Computed values

When gaseous InF3(NCMe)⁺ (doublet, cation of: (acetonitrile)trifluoroindium) is calculated with ωB97X-D3(BJ), the maximum F-In-N angle is 114 °.